Calculated properties

With HSE06, we obtain for Cd3SnSe4 [I-42m] a calculated VBM–CBM gap of 1.6 eV.